## heavily As-doped In2O3 (Ia-3) with 3.12% substitution on the In sublattice (9.5×10²⁰ cm⁻³), periodically repeated neutral dopants, site with 6 O neighbors and point symmetry 1, r2SCAN lattice constants of the pristine host, no SOC
TASK on r²SCAN geometries results
remark: not checked against measurements; another form is close in energy, and other methods may prefer it
calculated mean energy of the second-lowest impurity band in the gap (above the valence band edge): 1.48 eV
calculated bottom of the second-lowest impurity band in the gap (above the valence band edge): 1.32 eV
calculated top of the second-lowest impurity band in the gap (above the valence band edge): 1.52 eV
filling of the second-lowest impurity band in the gap: 100 %
share on As of the second-lowest impurity band in the gap: 25 %
share on As's neighbors of the second-lowest impurity band in the gap: 60 %